transition-state theory on ωB97M-V//r2SCAN+rVV10 gives HfCl4 adsorbed on a full inhibitor layer of aniline (bound by aniline → C6H6N* + H*; 2.7 per nm²), less one molecule per cell, on bare amorphous Al2O3 surface (1.11 nm² supercell) (remark: not checked against measurements; one patch of a glass that a learned potential made; with estimated vibrations) an Arrhenius activation energy of molecular desorption at 250 °C of 1.97 eV, a 150 °C rate constant for desorption as the intact molecule, as log10(k/s⁻¹) of -5.5, a 250 °C rate constant for desorption as the intact molecule, as log10(k/s⁻¹) of -1.0 and a 350 °C rate constant for desorption as the intact molecule, as log10(k/s⁻¹) of 2.1.
rev-vdW-DF2//r2SCAN+rVV10 predicts that the reaction HfCp2Me2 → Hf(C5H5)2Me* + Me* (HfCp2Me2 = bis(cyclopentadienyl)dimethylhafnium) at a full inhibitor layer of aniline (bound by aniline → C6H6N* + ½ H2; 2.7 per nm²) on bare W(110) (1.48 nm² cell) (remark: not checked against measurements; from a constrained structure, not a true saddle; its electronic state is in doubt) has a transition-state energy relative to the separated reactants of 2.56 eV and an activation barrier from the adsorbed state of 3.28 eV.
transition-state theory on rev-vdW-DF2//r2SCAN+rVV10 gives the reaction [C3H4F3S]* + MoCl5 → Cl* + [C3H4F3S]MoCl4 at a full inhibitor layer of CF3C2H4SH (bound by CF3C2H4SH → C3H4SF3* + ½ H2; 5.6 per nm²) on bare TiN(100) (1.78 nm² cell, gas at 10 Pa) (remark: not checked against measurements; from a constrained structure, not a true saddle; the top may be a constrained point on the way into the layer; with estimated vibrations) an Arrhenius activation energy for reaction from the adsorbed state (400 °C) of 4.18 eV, a common logarithm of the forward reaction rate coefficient (per second, from the adsorbed state) at 400 °C of -20.5 and a log10 of the reaction probability at 400 °C of -36.3.
transition-state theory on r2SCAN+rVV10 predicts that HfCl4 adsorbed on a full inhibitor layer of methanethiol (bound by MeSH + OH* → CH3S* + H2O; 3.3 per nm²) on amorphous HfO2 with 6.7 OH/nm² (1.19 nm² supercell, gas pressure 10 Pa) (remark: not checked against measurements; one patch of a glass that a learned potential made; with estimated vibrations) has a log₁₀ of the equilibrium fractional surface coverage of the undissociated molecule at 250 °C, reactions excluded of -0.1.
transition-state theory on r2SCAN+rVV10 gives the reaction C8H20NSi* → CH2* + C7H18NSi* at a full inhibitor layer of butyl(dimethylamino)dimethylsilane (bound by SiMe2(nBu)(NMe2) → SiC8H20N* + ½ H2; 1.3 per nm²) on clean Cu(111) (1.48 nm² supercell) (remark: this method missed its lab check on layers' densities and losses; an unconfirmed saddle; other bonds change too; the saddle may be that of another motion; with estimated vibrations) a k_B T² d ln k_fwd/dT at 250 °C of 1.69 eV, a log10 of the forward pre-exponential factor (in s⁻¹) at 250 °C of 13.5, a base-10 logarithm of the forward rate constant in s⁻¹ at 250 °C of -2.8 and a log10 of the gross forward rate per site in s⁻¹ at 250 °C, not corrected for the reverse reaction of -2.8.
transition-state theory on r2SCAN+rVV10 predicts that the reaction WCl4* + H2 → WHCl3* + HCl on non-crystalline SiO2 with 4.1 OH nm⁻², on which O-H* + WCl5 → O-WCl4* + HCl has taken place (1.45 nm² supercell, gas pressure 10 Pa) (remark: not checked against measurements; one patch of a glass that a learned potential made; the precursor's own reaction is doubtful; the saddle may be that of another motion; the slab has a lower form) has an Arrhenius activation energy for reaction from the adsorbed state (250 °C) of 1.00 eV, a log10 of the forward prefactor in s⁻¹ at 250 °C, with the adsorbed state as the initial state of 11.4, a common logarithm of the forward reaction rate coefficient (per second, from the adsorbed state) at 250 °C of 1.8, a log10 of the reverse rate constant in s⁻¹ at 250 °C of 12.4 and a log10 of the reaction probability at 250 °C of -11.8.
transition-state theory on rev-vdW-DF2//r2SCAN+rVV10 gives tetrakis(tert-butoxo)hafnium adsorbed on a full inhibitor layer of (dimethylamino)trimethylsilane (bound by SiMe3(NMe2) → SiC5H14N* + ½ H2; 1.9 per nm²) on clean Ru(0001) (1.57 nm² supercell, gas pressure 10 Pa) (remark: not checked against measurements; with estimated vibrations) a log₁₀ of the equilibrium fractional surface coverage of the undissociated molecule at 250 °C, reactions excluded of -11.8.
rev-vdW-DF2//r2SCAN+rVV10 predicts that tricarbonyl(trimethylenemethane)ruthenium adsorbed on a full inhibitor layer of (dimethylamino)trimethylsilane (bound by SiMe3(NMe2) + H* → SiC3H9* + C2H7N; 3.3 per nm²), less one molecule per cell, on Si0.5Ge0.5(100) surface with each dimer's Si bearing OH and its Ge bearing H, on alternate sides of the dimer row (1.22 nm² supercell) (remark: not checked against measurements; one random arrangement of the alloy) has a molecular ΔE_ads (negative for binding) of -0.46 eV.